Crystal  Symmetry  experimental value  Theory  Formation energy [eV/atom]
Bi2S3  P-3m1  Bi2S3 (Pnma): formation enthalpy -34.2 kcal/mol (298 K)  r2SCAN+rVV10  -0.42
V7Nb2Ta2Ge  P-3m1  -  r²SCAN  -0.18
PtLa4CTe2  R-3m  -  r²SCAN  -1.25
ZrCu4Se4  R3m  -  HSE06  -0.68
zincblende MgSe  -  MgSe (phase not stated): formation enthalpy -272.9 kJ/mol  PBEsol  -1.21
Ag4Pd4Sm  I4/mmm  -  r²SCAN  -0.34
AgBa2AsTe  P63/mmc  -  r2SCAN+rVV10  -1.39
CsPbBi  C2221  -  r2SCANh  -0.45
InSnS2  P4/mmm  -  r²SCAN  -0.45
Zr3Nd2O9  P-1  -  r²SCAN  -3.73
Sc7MgS8  Fm-3m  -  r²SCAN  -2.02
Fe7Ga5Al19  R3  -  r²SCAN  -0.17
Tl8Al6Si6O24ClF  P23  -  r²SCAN  -2.58
HfLaN2  R-3m  -  r²SCAN  -1.79
ThZnN2  Cm  -  HSE06  -0.92
Ir4Ti3HfGeSb3  R3m  -  r²SCAN  -0.89
CuLi2P  F-43m  -  r2SCAN+rVV10  -0.55
LiCuCl4  P21/c  -  r2SCAN+U+rVV10  -1.00
BiOF2  P-1  -  HSE06+D3  -1.63
orthorhombic MgGeN2  Pna21  -  HSE06  -0.63
Co2Fe3Se13  P21/m  -  r²SCAN  -0.25
Zr3TeSe2  P-6m2  -  r²SCAN  -1.36
Pt2TiO6  P42/mnm  -  r²SCAN  -1.52
Nb6GaGe  Pm-3  -  r²SCAN  -0.28
Cr3Te5  Pm-3m  -  SCAN  -0.12
ZnCd2BeAs8  C222  -  r2SCAN+rVV10  -0.10
AcP  P63/mmc  -  r²SCAN  -1.64
Al2Ge2S7  Imm2  -  r2SCAN+rVV10  -0.76
CaAl3NO2F12  R-3m  -  r2SCAN+rVV10  -3.23
In4Sc2Na3K3O12  P-3m1  -  r²SCAN  -2.25
Ti3SrO7  P21/m  -  HSE06  -3.24
RhSCl  P-3m1  -  vdW-DF-cx  -0.68